- KRbGeF₆ (P3m1): HSE06@PBE computed band gap 8.14 eV
- Sn-Al compound SnAl₂ (Pnnm): PET-OMAD-S (machine-learned potential) (remark: doubtful: it relaxed to a cell whose proportions differ from the given one's by over 8%) ΔH_f 0.30 eV per atom
- Al₂Ga₄P₃As₃ (Pm): PET-OMat-S (machine-learned potential) Debye temperature from elastic constants 383.4 K
- Fe-Pt-Ni compound FePt₂Ni (Pmmm), +1.2% uniaxial strain along [001]: PBEsol longest Fe bond length in the first coordination shell 2.725 Å, average lateral strain -0.367 %